AlN (aluminum nitride), hafnium on the aluminum site adjacent to titanium on the aluminum site, charge 0, spin 1, about C1 symmetry, nucleus: N with 2 Al at 1.82 to 1.85 Å, 1 Hf at 2.02 Å and 1 Ti at 2.02 Å, 2.02 Å from the atom with the most spin; r2SCAN on HSE06 geometries (remark: the sign means little, as η is near 1); quadrupolar coupling constant CQ for nitrogen-14: 0.55 MHz
GaN (gallium(III) nitride), boron on the gallium site adjacent to calcium on the gallium site, charge 0, spin 1/2, about Cs symmetry, nucleus: N with 4 Ga at 1.94 to 1.95 Å, 2.99 Å from the atom with the most spin, mean of 2 alike; PBEsol on HSE06 geometries (remark: the sign means little, as η is near 1); quadrupolar coupling constant CQ for nitrogen-14: -0.12 MHz
beta-silicon nitride, lead on the silicon site, charge -1, spin 1/2, about Cs symmetry, nucleus: N with 2 Si at 1.66 Å and 1 Pb at 2.12 Å, 2.12 Å from the atom with the most spin; r2SCAN on HSE06 geometries (remark: this charge is never the stable one); quadrupolar coupling constant CQ for nitrogen-14: -2.04 MHz; Voronoi spin population of the atom: 0.115 electrons
zinc-blende boron nitride, oxygen on the nitrogen site adjacent to a missing boron atom, charge 0, spin 1, about C3v symmetry, nucleus: N with 4 B at 1.56 to 1.58 Å, 2.46 Å from the atom with the most spin, mean of 3 alike; r2SCAN on HSE06 geometries; quadrupolar coupling constant CQ for nitrogen-14: 0.12 MHz; Voronoi spin population of the atom: 0.035 electrons